First-principles data

According to rev-vdW-DF2, SbBN₂ (No. 8) (P = 12 GPa) has a density ρ of 6.438 g/cm3, a ⟨d_NN⟩ of 1.660 Å and an average distance from the Sb site to the atoms in its nearest-neighbour shell of 2.440 Å.

According to DFT-PBEsol, NbZr₂SnO₈ (No. 38) (remark: doubtful) has a density of states within about 0.4 eV of the Fermi energy of 0.210 states/eV per atom.